{"compound": "bare Ru(0001)", "system": "reaction [C12H28NSi]* + Hf(NMe2)4 → NMe2* + [C12H28NSi]Hf(NMe2)3* (Hf(NMe2)4 = tetrakis(dimethylamido)hafnium) at a full inhibitor layer of (dimethylamino)dimethyl(octyl)silane (bound by SiMe2(nOct)(NMe2) → SiC12H28N* + ½ H2; 1.9 per nm²), 1.57 nm² cell, gas at 10 Pa", "method": "transition-state theory on r2SCAN+rVV10", "remark": "not checked against measurements; an unconfirmed saddle; with estimated vibrations", "log10 of the pre-exponential factor for the reaction from the adsorbed state in s⁻¹ at 250 °C": 8.6}
{"compound": "amorphous Al2O3 with 7.2 OH per nm²", "system": "reaction SiCl4 → SiCl3* + Cl* (with one of the surface's OH pulled off it and onto the Si in the product's settled form, so that the unit has no bond to the surface), 1.11 nm² cell, gas at 10 Pa", "method": "transition-state theory on r2SCAN+rVV10", "remark": "this method missed its lab check on sticking probabilities; a higher saddle may lie on the way; includes a surface proton's move; one patch of a glass that a learned potential made; other bonds change too; the slab has a lower form; with estimated vibrations", "log10 of the pre-exponential factor for the reaction from the adsorbed state in s⁻¹ at 250 °C": 12.5, "log10 of the rate constant from the adsorbed state in s⁻¹ at 250 °C": 10.9}
{"compound": "clean (100)-oriented TiN surface", "system": "reaction Ru(acac)2(CO)2 → C12H13O6Ru* + H* (by C-H scission, with the H going to the surface's N; Ru(acac)2(CO)2 = bis(acetylacetonato)dicarbonylruthenium) at a full inhibitor layer of butanethiol (bound by BuSH → C4H9S* + ½ H2; 5.6 per nm²), less one molecule per cell,, lateral cell area 1.78 nm², under 10 Pa of gas", "method": "transition-state theory on r2SCAN+rVV10", "remark": "not checked against measurements; from a constrained structure, not a true saddle; its electronic state is in doubt; the reference layer relaxed to a lower form; with estimated vibrations", "log10 of the pre-exponential factor for the reaction from the adsorbed state in s⁻¹ at 250 °C": 9.7, "log10 of the rate constant from the adsorbed state in s⁻¹ at 250 °C": -33.9}
{"compound": "pristine Cu(111)", "system": "reaction Ru(tmm)(CO)3 → Ru(tmm)(CO)2* + CO* (Ru(tmm)(CO)3 = tricarbonyl(trimethylenemethane)ruthenium) at a full inhibitor layer of aniline (bound by aniline → C6H6N* + ½ H2; 5.4 per nm²), lateral cell area 1.48 nm², under 10 Pa of gas", "method": "transition-state theory on r2SCAN+rVV10", "remark": "not checked against measurements; a higher saddle may lie on the way; a surface atom is drawn up, over an unknown barrier; an unconfirmed saddle; with estimated vibrations", "log10 of the pre-exponential factor for the reaction from the adsorbed state in s⁻¹ at 250 °C": 12.6, "log10 of the rate constant from the adsorbed state in s⁻¹ at 250 °C": -10.2, "log10 of the rate constant of the reverse reaction in s⁻¹ at 250 °C": 10.0, "log10 of the forward turnover frequency in s⁻¹ at 250 °C, neglecting the reverse reaction": -21.0}
{"compound": "amorphous HfO2 with 6.7 OH per 100 Å² of surface", "system": "reaction Hf(NMe2)4 → HfC8H24N4(H)* (in which the surface's O-H bond parts, with what it took from the surface in brackets; Hf(NMe2)4 = tetrakis(dimethylamido)hafnium) at a full inhibitor layer of 1,2-ethanedithiol (bound by ethanedithiol + OH* → C2H5S2* + H2O; 3.3 per nm²), lateral cell area 1.19 nm², under 10 Pa of gas", "method": "transition-state theory on r2SCAN+rVV10", "remark": "not checked against measurements; one patch of a glass that a learned potential made; with estimated vibrations", "log10 of the pre-exponential factor for the reaction from the adsorbed state in s⁻¹ at 250 °C": 11.3, "log10 of the rate constant from the adsorbed state in s⁻¹ at 250 °C": 7.1}
{"compound": "pristine W(110)", "system": "reaction [C4H9S]* + ZrCp(NMe2)3 → NMe2* + [C4H9S]Zr(C5H5)(NMe2)2 (ZrCp(NMe2)3 = (cyclopentadienyl)tris(dimethylamido)zirconium) at a full inhibitor layer of butanethiol (bound by BuSH → C4H9S* + ½ H2; 6.1 per nm²), lateral cell area 1.48 nm², under 10 Pa of gas", "method": "transition-state theory on r2SCAN+rVV10", "remark": "not checked against measurements; an inhibitor lifts off the surface, over an unknown barrier; from a constrained structure, not a true saddle; with estimated vibrations", "log10 of the pre-exponential factor for the reaction from the adsorbed state in s⁻¹ at 250 °C": 8.0, "log10 of the rate constant from the adsorbed state in s⁻¹ at 250 °C": -75.3}
{"compound": "OH-terminated wz-CoO(0001), 5.7 bridge-bonded OH per nm², a model for cobalt's native oxide", "system": "reaction Ru(tmm)(CO)3 → Ru(tmm)(CO)2* + CO (Ru(tmm)(CO)3 = tricarbonyl(trimethylenemethane)ruthenium) at a full inhibitor layer of (dimethylamino)trimethylsilane (bound by SiMe3(NMe2) + H* → SiC3H9* + C2H7N; 2.8 per nm²), less one molecule per cell,, lateral cell area 1.40 nm², under 10 Pa of gas", "method": "transition-state theory on r2SCAN+rVV10", "remark": "not checked against measurements; with estimated vibrations", "log10 of the pre-exponential factor for the reaction from the adsorbed state in s⁻¹ at 250 °C": 13.0, "log10 of the rate constant from the adsorbed state in s⁻¹ at 250 °C": -4.5}
{"compound": "amorphous SiO2 with 4.1 OH per 100 Å² of surface", "system": "reaction O-[C5H10F3Si]* + Ru(EtCp)2 → O-Ru(EtCp)* + [C5H10F3Si]EtCp (Ru(EtCp)2 = bis(ethylcyclopentadienyl)ruthenium) at a full inhibitor layer of (dimethylamino)dimethyl(3,3,3-trifluoropropyl)silane (bound by SiMe2(C2H4CF3)(NMe2) + H* → SiC5H10F3* + C2H7N; 2.1 per nm²), less one molecule per cell,, lateral cell area 1.45 nm², under 10 Pa of gas", "method": "transition-state theory on r2SCAN+rVV10", "remark": "not checked against measurements; a higher saddle may lie on the way; an unconfirmed saddle; one patch of a glass that a learned potential made; the slab has a lower form; with estimated vibrations", "log10 of the pre-exponential factor for the reaction from the adsorbed state in s⁻¹ at 250 °C": 11.1, "log10 of the rate constant from the adsorbed state in s⁻¹ at 250 °C": -26.3}